Calculated properties

At the PBE+D3(BJ) level, a P-for-Se substitution (next to 2 Ti and 1 Zr) in ZrTiSe2Te2 in Pm (substituted fraction x = 1/8) shows a density of electronic states g(E) within roughly 0.4 eV on either side of the Fermi level of 0.338 states/eV per atom.

At the PBE level, a nanosheet of NbWS4 shows a density of electronic states g(E) within roughly 0.4 eV on either side of the Fermi level of 0.431 states/eV per atom.

According to PBE, Pt3Se2Te4 in Cm has a density of electronic states g(E) within roughly 0.4 eV on either side of the Fermi level of 0.346 states/eV per atom.

According to optB88-vdW, a neutral Ta vacancy in HfTaSe4 in P-3m1 (24-atom cell) has a density of electronic states g(E) within roughly 0.4 eV on either side of the Fermi level of 0.343 states/eV per atom.

According to PBE, Sb substituting for Al in YRu3Al2 in P6/mmm (1 in 12) (remark: doubtful: the average over energy may be far from the value at the Fermi level itself, and can even change the other way) has a density of electronic states g(E) within roughly 0.4 eV on either side of the Fermi level of 1.094 states/eV per atom.

At the PBE level, a neutral Ag-site vacancy (site 1 of 3) in Au3Ag5 in P-6m2 (24-atom supercell) shows a density of electronic states g(E) within roughly 0.4 eV on either side of the Fermi level of 0.293 states/eV per atom.

At the PBEsol level, Au6SnGe in Pmm2 shows a density of electronic states g(E) within roughly 0.4 eV on either side of the Fermi level of 0.295 states/eV per atom.

At the r2SCAN level, an Au-for-Pd substitution in Co2Pd in P-6m2 (25% Au doping) shows a density of electronic states g(E) within roughly 0.4 eV on either side of the Fermi level of 0.804 states/eV per atom, a spin polarisation in the vicinity of the Fermi level of -68.34 %, a net spin magnetization integrated over the cell of 16.39 μB and a largest atomic spin magnetic moment of 2.188 μB.

At the revPBE level, HfTa2NbC4 in Cmmm shows a density of electronic states g(E) within roughly 0.4 eV on either side of the Fermi level of 0.304 states/eV per atom.

According to WC, Hf3TiN4 in Pm-3m has a density of electronic states g(E) within roughly 0.4 eV on either side of the Fermi level of 0.366 states/eV per atom.

According to r2SCAN+rVV10, TiVS4 in P-3m1 (under -2.4% of biaxial strain in the (0001) plane) has a density of electronic states g(E) within roughly 0.4 eV on either side of the Fermi level of 0.422 states/eV per atom.

According to PBEsol, Zn substituting for Si in NiSi2 in Immm (under +2% of biaxial strain in the (110) plane, 1 in 16) has a density of electronic states g(E) within roughly 0.4 eV on either side of the Fermi level of 0.261 states/eV per atom.

At the PBEsol level, a Mo-for-Zr substitution in HfZrN2 in R-3m (substituted fraction x = 1/7) shows a density of electronic states g(E) within roughly 0.4 eV on either side of the Fermi level of 0.334 states/eV per atom.

According to AM05, Zr2AlN in P63/mmc has a density of electronic states g(E) within roughly 0.4 eV on either side of the Fermi level of 0.380 states/eV per atom.

At the PBE+D3(BJ) level, a Se-for-S substitution (site 3 of 6) in W2SnS6 in P3m1 (substituted fraction x = 1/24) shows a density of electronic states g(E) within roughly 0.4 eV on either side of the Fermi level of 0.091 states/eV per atom.

According to r2SCAN, IrPtSi2 in P2_1/m has a density of electronic states g(E) within roughly 0.4 eV on either side of the Fermi level of 0.140 states/eV per atom.